Computed values

Crystal; System; Functional; Result
gas-phase protolysis MoCp2Cl2 + CH3OH → Mo(CH3O)Cp2Cl + HCl; -; ωB97X-D3(BJ); "reacting Mo-Cl bond length in reactant 1 2.44 Å; Mo–Cl Mayer bond order in the first reactant (reacting bond) 0.91; Hirshfeld stockholder charge of the first reactant's molybdenum atom 0.50 e; H–O interatomic distance for the bond undergoing reaction in the second reactant 0.96 Å; Mayer bond index for the H-O bond that reacts in the second reactant 0.98"
pre-reactive complex for gas-phase ligand exchange between MoHCl3 and SiH4 to form MoH2Cl2 and SiH3Cl; on the triplet surface; ωB97X-D3(BJ); "interatomic distance R(Mo-Cl) for the bond cleaved during the reaction 2.24 Å; Mo–Cl Mayer BO (bond cleaved in the reaction) 1.07; interatomic distance R(Si-H) for the bond cleaved during the reaction 1.50 Å; Si–H Mayer BO (bond cleaved in the reaction) 0.81; Mo–H separation for the bond created by the reaction 2.26 Å; Mo-H Mayer bond order (bond formed by the reaction) 0.13"
activated complex in the gas-phase protolytic reaction between MoClF3 and HF that yields MoF4 and HCl; along the triplet reaction coordinate; ωB97X-D3(BJ); "length of the breaking Mo–Cl bond 2.48 Å; Mayer bond order (MBO) of the Mo–Cl bond being broken 0.68; length of the breaking H–F bond 1.06 Å; Mayer bond order (MBO) of the H–F bond being broken 0.60; bond-forming Mo···F distance 2.10 Å; Mayer bond order of the forming Mo-F bond 0.41"
gas-phase reaction MoO2(OH)Cl + H2O → MoO2(OH)2 + HCl; -; ωB97X-D3(BJ); "reacting Mo-Cl bond length in reactant 1 2.26 Å; Mo–Cl Mayer bond order in the first reactant (reacting bond) 0.97; Hirshfeld stockholder charge of the first reactant's molybdenum atom 0.96 e; H–O interatomic distance for the bond undergoing reaction in the second reactant 0.96 Å; Mayer bond index for the H-O bond that reacts in the second reactant 1.00"
the reactant complex of the gas-phase ligand exchange MoH2Cl2 + SiH4 → MoH3Cl + SiH3Cl; triplet; ωB97X-D3(BJ); "interatomic distance R(Mo-Cl) for the bond cleaved during the reaction 2.27 Å; Mo–Cl Mayer BO (bond cleaved in the reaction) 1.06; interatomic distance R(Si-H) for the bond cleaved during the reaction 1.55 Å; Si–H Mayer BO (bond cleaved in the reaction) 0.60; Mo–H separation for the bond created by the reaction 1.85 Å; Mo-H Mayer bond order (bond formed by the reaction) 0.32"
gas-phase insertion MoCp2Cl2 + SiF2 → Mo(SiClF2)Cp2Cl; -; ωB97X-D3(BJ); "d(Mo–Cl) of the broken bond in the product 3.76 Å; BO_Mayer(Mo–Cl) of the broken bond in the product 0.04; d(Mo–Si) of the new bond in the product 2.46 Å; Mayer bond index for the Mo-Si bond formed in the product 0.86; d(Si–Cl) of the new bond in the product 2.09 Å; Mayer bond index for the Si-Cl bond formed in the product 1.08"